First-principles data

crystal; space group; method; result; experimental value
LaPtSi3; P4/nmm; r2SCAN meta-GGA; "density 7.60 g/cm³; cohesive energy 5.54 eV/atom; states at Fermi level 0.225 per eV per atom"; -
rhombohedral KBaFe2O6; R-3m, #166; r2SCAN+U; density 5.04 g/cm³; -
alpha-LiAlO2; R-3m, #166; r2SCAN meta-GGA; "density 3.42 g/cm³; energy above competing phases -83 meV/atom; cohesive energy 5.68 eV/atom"; density = 3.401 g/cm³ (α)
trigonal SnSe2; P-3c1, #165; r2SCAN+rVV10; "density 5.50 g/cm³; energy above competing phases 16 meV/atom; cohesive energy 3.36 eV/atom"; "SnSe2 (P-3m1): cohesive energy = 3.03 eV per atom (heats of formation); SnSe2 (trigonal, P-3m1): density = 6.01 g/cm³"